DFT (LDA) gives K₂Ga₂As₃ (space group #14) (+2.25% uniaxial strain along [100], other dimensions held) a directionally averaged hole effective mass (harmonic mean) of 0.325 mₑ. DFT-PBEsol gives L21 CrCo₂Ge (-4.5% biaxial strain in the (110) plane, other dimensions held) an orbital moment of the most magnetic element of -0.006 μB and an average in-plane stress (tensile positive) of -32.23 GPa. rev-vdW-DF2 gives Mg2CdS2Te (space group P3m1) a near-Fermi-level density of states (DOS, window half-width ≈ 0.2 eV) of 0.104 states/eV per atom. WC gives Cu3Au-type Pt₃In (-0.8% uniaxial strain along [110]) a near-Fermi-level density of states (DOS, window half-width ≈ 0.2 eV) of 0.763 states/eV per atom and a Fermi-surface average of v_F of 3.927 10⁵ m/s.